According to DD-PBE0, amorphous gallium zinc oxide (Ga:Zn = 1:1 in atomic ratio) with interstitial hydrogen (number of atoms: 162, sample index: 6, Fermi level: CBM, reference: ½H2) (remark: a learned potential made the glass; not checked against measurements) has a formation energy of the most favorable site in the +1 charge state of 0.07 eV and a minimum E_form over sites (q = -1, non-hydride structures omitted at q = -1) of -0.09 eV.